First-principles data

1. TiPbO3 [No. 11]: DFT-PBEsol lowest optical phonon at the zone centre (negative if imaginary) 43.91 cm⁻¹, mean electronic relative permittivity 5.461, long-wavelength refractive index (mean over directions) 2.337; vs observed: TiPbO3 (P4mm): electronic permittivity = 7 (300 K); TiPbO3 (tetragonal, P4mm): refractive index = 2.75 (at 589 nm)
2. Ni2Pt7 [No. 162], +2.4% biaxial strain in the (11-20) plane, other dimensions held: MEAM (force field) energy relative to the unstrained cell 26.61 meV/atom, mean in-plane stress, positive in tension 11.59 GPa
3. PbZrY [No. 129]: DFT-r2SCAN lowest optical phonon at the zone centre (negative if imaginary) 62.78 cm⁻¹
4. Ag2CuAl [P4/mmm]: rev-vdW-DF2 volume 15.3 Å³/atom
5. Si2CN4 [No. 41], +1.2% uniaxial strain along [100]: PET-MAD-S 1.6 (machine-learned potential) lowest optical phonon at the zone centre (negative if imaginary) 101.1 cm⁻¹
6. Al2TlIn2Sb5 [No. 44], at 6 GPa: r2SCAN0 computed band gap 1.85 eV
7. PdNiCa2 [No. 225]: DFT-HSE06 (remark: doubtful: a missing or small moment may come from starting with too little spin, or none) energy of formation -0.32 eV/atom
8. Sc2HfS4 [Cmmm]: SevenNet-0 (machine-learned potential) volume 19.9 Å³/atom
9. Hf5Cd [P4/mmm], +2% uniaxial strain along [100]: DFT-PBEsol volume 21.4 Å³/atom
10. SrAu2Sn2 [I4/mmm]: MACE-MPA-0 (machine-learned potential) volume 26.2 Å³/atom
11. CaC6 [R-3m]: DFT-HSE06 volume 10.3 Å³/atom
12. Rb2AgF5 [P4/mmm]: DFT-r2SCAN density 3.953 g/cm³, mean distance to the nearest neighbour 2.270 Å, lattice constant a 5.980 Å, lattice constant c 4.391 Å, mean distance from the Ag site to its 6 nearest neighbours 2.063 Å
13. Ga2AlLi3O6 [No. 12]: DFT-PBEsol (remark: without LO-TO splitting) top optical phonon 603 cm-1
14. PdPtSr2 [No. 225], on the lattice of Ca2PtPd: DFT-r2SCAN mean distance to the nearest neighbour 3.017 Å, mean distance from the Sr site to its 8 nearest neighbours 3.017 Å
15. Ti6Ga2BC [C2/m]: r2SCAN+SOC (remark: doubtful: it includes the strain energy of another functional's geometry) energy of mixing from Ti3GaC and Ti3GaB in the Cmcm structure 1.458 meV/atom
16. In4As2NP [No. 8]: DFT-PBEsol (remark: without LO-TO splitting) top optical phonon 452 cm-1
17. SrMgCu2Cd2 [P-3m1]: DFT-PBEsol (remark: without LO-TO splitting) top optical phonon 214 cm-1
18. W7Ta [No. 123]: DFT-PBEsol lowest optical phonon at the zone centre (negative if imaginary) 130.1 cm⁻¹
19. ScTiCu4Al2 [P4/mmm]: DFT-PBEsol phonon-limited resistivity at 300 K 13.7 μΩ cm
20. CaSr3O4 [No. 221]: rigid-ion Morse (force field) energy of mixing from SrO and CaO in the Fm-3m structure 39.70 meV/atom
21. Sc2GeO [No. 194]: DFT-HSE06 volume 14.9 Å³/atom
22. SnSiO4 [No. 30]: DFT-PBEsol static permittivity 16.8
23. NiSr [No. 194]: DFT-PBEsol energy of formation 0.06 eV/atom
24. C2INO [No. 2], at 8 GPa: rVV10 volume 14.8 Å³/atom